| compound | system | functional | remark | reaction energy with the products still adsorbed and the surface annealed, referenced to the separated reactants [eV] |
|---|---|---|---|---|
| clean Ru(0001) | reaction MoO2Br2 → MoOBr2* + O*, surface cell area 1.01 nm² | optB88-vdW//r²SCAN+rVV10 | not checked against measurements; a structure isn't fully relaxed; other bonds change too | -3.27 |